Formula	Symmetry	Case	Theory	Remark	Result
In3AlN2P2	P3m1	neutral P vacancy (next to 3 Al and 1 In), 32-atom cell	DFT (PBEsol)	-	density of states within about 0.4 eV of the Fermi energy 0.158 states/eV per atom
Sr2PtNiO6	R-3	neutral antisite Pt on the Ni sublattice (PtNi), 40 atoms/cell	DFT (PBEsol)	-	density of states within about 0.4 eV of the Fermi energy 0.592 states/eV per atom
TiVN	P3m1	-	PBEsol+SOC	-	density of states within about 0.2 eV of the Fermi energy 0.424 states/eV per atom
Mn3Fe5	R-3m	-	MEAM (force field)	not the ground state	bulk modulus 157 GPa
CuCoS2	-	(11-20)-cut slab, around 12 Å in thickness, indices relative to the ordered structure's axes, outermost Co exchanged for Cd	hybrid DFT (HSE06)	doubtful: this k-mesh is coarse for a metal	vacuum work function 5.4 eV
MgZrPtPd	F-43m	neutral Pd-on-Pt antisite, 32-atom cell, from the pure elements	optB86b-vdW	doubtful: it includes the strain energy of another functional's geometry	E_f 0.7 eV
OsBiSe (001)	P2_1/c	12.0-Å-thick slab	DFT (PBEsol)	-	vacuum work function 4.5 eV
Zn2ZrTi2SnO10	Cm	-	DFT (PBEsol)	doubtful	conduction-band effective mass 3.85 m_e
FeNb2S6	-	neutral S vacancy (site 2 of 3) in a sheet, 27-atom cell	HSEsol	doubtful: this k-mesh is coarse for a metal	vacuum work function 5.5 eV
Pt2S3Se	-	Rh dopant on a Pt site (RhPt) (site 3 of 3) in a sheet, site fraction 1/12	DFT (r2SCAN)	-	vacuum work function 6.3 eV
Mo2Ru3Ni	P-6m2	-	DFT (r2SCAN)	doubtful	softest optical mode frequency at q = 0 (negative if unstable) 64.05 cm-1
Ti3Ta3Ge4	C2	neutral antisite Ge on the Ta sublattice (GeTa) (6-fold site), 30-atom simulation cell, with respect to the elemental phases	hybrid DFT (HSE06)	doubtful: it includes the strain energy of another functional's geometry	E_f 3.6 eV
Ca2GaBi4	I4/mmm	neutral Bi vacancy (VBi), 28 atoms/cell	DFT (PBEsol)	-	density of states within about 0.4 eV of the Fermi energy 0.406 states/eV per atom
Zr2AuC (100)	Cmcm	4.9-Å-thick slab	AM05	-	density of states within about 0.2 eV of the Fermi energy 0.708 states/eV per atom
Mg2ZnTe3 (010)	Cc	13.4-Å-thick slab	DFT (r2SCAN)	-	E_vac − E_VBM 5.9 eV
RhCo3Ir5	Imm2	-	DFT (PBEsol)	doubtful	net magnetic moment μ 0.1 μ_B/atom
Ta2Al (101)	I4/mcm	17.8-Å-thick slab	DFT (r2SCAN)	-	density of states within about 0.2 eV of the Fermi energy 0.639 states/eV per atom
MgCrO4	C2/m	neutral Mg vacancy (VMg) (site 2 of 2), 24 atoms/cell	DFT (r2SCAN)	-	net magnetic moment of the simulation cell (spin only) 2 μB; largest on-site spin moment 0.446 μB
Cd4ZnS4Se (010)	Imm2	4.1-Å-thick slab	DFT (r2SCAN)	-	E_vac − E_CBM 3.6 eV
Zr3Cu4Al2 (100)	C2/m	8.7-Å-thick slab	DFT (r2SCAN)	-	surface formation energy 1.8 J m⁻²
Mo3S3SeTe2	Cm	sheet, 2 layers	DFT (LDA)	doubtful	E_vac − E_VBM 4.4 eV
Al2InSi3C3N3	P31m	-	DFT (PBEsol)	-	static dielectric constant ε_0 10
Rh4Ni3Ge	I4/mmm	-	DFT (r2SCAN)	-	density of states within about 0.2 eV of the Fermi energy 1.047 states/eV per atom; spin polarization around the Fermi energy -39.65 %; largest on-site spin moment 1.014 μB
Ir3RhCo4 (11-20)	R3m	6.6-Å-thick slab	PET-OMat-S (machine-learned potential)	-	surface formation energy 2.4 J m⁻²